USb2O6 (space group C2/m, No. 12), hole-type charge carriers by r²SCAN + SOC (remark: The undoped crystal's own electrons and holes change the coefficient by 10 μV/K or more up to 10¹⁸ per cm³ at 900 K, and the second set's often at heavier doping and lower temperature too. Those values hang on the gap, and on giving electrons and holes the same relaxation time. r2SCAN usually makes a gap too narrow. HSE06 gives these bands a gap of 2.43 eV) -> Seebeck coefficient at 600 K and a carrier concentration of 1e+18 cm⁻³ 596 μV/K, Seebeck coefficient at 600 K and a carrier concentration of 1e+19 cm⁻³ 399 μV/K, Seebeck coefficient at 600 K and a carrier concentration of 1e+20 cm⁻³ 210 μV/K, Seebeck coefficient at 600 K and a carrier concentration of 1e+21 cm⁻³ 72 μV/K
Cs2B12H12 (space group Fm-3, No. 202), hole-type charge carriers by HSE06 + SOC (remark: The holes are so heavy that they may hop rather than move in bands, which the calculation assumes) -> Seebeck coefficient at 600 K and a carrier concentration of 1e+18 cm⁻³ 929 μV/K, Seebeck coefficient at 600 K and a carrier concentration of 1e+19 cm⁻³ 731 μV/K, Seebeck coefficient at 600 K and a carrier concentration of 1e+20 cm⁻³ 533 μV/K, Seebeck coefficient at 600 K and a carrier concentration of 1e+21 cm⁻³ 335 μV/K
SrB2O4 (space group P21/c) by r2SCAN -> first moment of the normalized strontium partial phonon density of states 142 cm^-1, first moment of the normalized boron partial phonon density of states 844 cm^-1, first moment of the normalized oxygen partial phonon density of states 565 cm^-1
alpha-Na2UO4 by r2SCAN -> hole–LO-phonon Fröhlich coupling αh 5.43, E_bind of the hole polaron 344 meV, average LO phonon energy 58 meV
Cs2NaBiCl6 (space group Fm-3m), electrons by HSE06 + SOC -> maximum PF/τ at 300 K with a Seebeck coefficient of at least 100 μV/K in magnitude 7.5 ×10¹⁰ W/(m K² s)
lanthanum cobalt fluoride (LaCoF5) (space group C2/c, No. 15) by r²SCAN+U and HSE06 -> highest infrared-active longitudinal optical mode frequency 591 cm^-1
La4O4SeS2 (space group Amm2, No. 38), at 600 K by r2SCAN -> frequency ω at which the normalized cumulative κL of 100 nm grains reaches 50% 69 cm^-1, frequency ω at which the normalized cumulative κL of 100 nm grains reaches 90% 279 cm^-1
silver nickel fluoride (AgNiF3) (space group Pnma, No. 62) by r²SCAN+U -> frequency of the highest phonon mode 514 cm^-1, average phonon frequency ⟨ω⟩ 225 cm^-1, equivalent Debye temperature for the first phonon frequency moment 431 K, maximum phonon gap 11 cm^-1, ZPE 41.8 meV/atom, mass-specific isochoric heat capacity at 298 K 0.495 J g⁻¹ K⁻¹
strontium hafnium oxide (SrHfO3) (space group Imma, No. 74), n-type carriers by r²SCAN + SOC -> Seebeck coefficient at 300 K and a carrier concentration of 1e+18 cm⁻³ -451 μV/K, Seebeck coefficient at 300 K and a carrier concentration of 1e+19 cm⁻³ -257 μV/K, Seebeck coefficient at 300 K and a carrier concentration of 1e+20 cm⁻³ -97 μV/K, Seebeck coefficient at 300 K and a carrier concentration of 1e+21 cm⁻³ -41 μV/K
iron zirconium oxide (Fe2ZrO5) (space group Cmcm, No. 63) by r²SCAN+U -> frequency of the highest phonon mode 798 cm^-1, frequency of the highest longitudinal optical (LO) mode at the Γ point 798 cm^-1, average phonon frequency ⟨ω⟩ 357 cm^-1, equivalent Debye temperature for the first phonon frequency moment 685 K, maximum phonon gap 0 cm^-1, ZPE 66.4 meV/atom
beta-GaAlO3 by r2SCAN -> one-dimensional rms displacement of Ga atoms at 0 K 0.035 angstrom, one-dimensional rms displacement of Al atoms at 0 K 0.043 angstrom, one-dimensional rms displacement of O atoms at 0 K 0.050 angstrom
bismuth magnesium telluride (Bi2MgTe4) (space group R-3m, No. 166) by r²SCAN + SOC (remark: The undoped crystal's own electrons and holes change the coefficient by 10 μV/K or more up to 10¹⁸ per cm³ at 300 K, up to 10¹⁹ at 600 K and up to 10²⁰ at 900 K, and the second set's often at heavier doping and lower temperature too. Those values, of which some even have their sign reversed, hang on the gap, and on giving electrons and holes the same relaxation time. r2SCAN usually makes a gap too narrow. HSE06 gives these bands a gap of 0.16 eV) -> undoped electrical conductivity over relaxation time at 300 K 0.099 ×10¹⁸ per Ω m s, undoped electrical conductivity over relaxation time at 600 K 0.63 ×10¹⁸ per Ω m s, undoped electrical conductivity over relaxation time at 900 K 1.5 ×10¹⁸ per Ω m s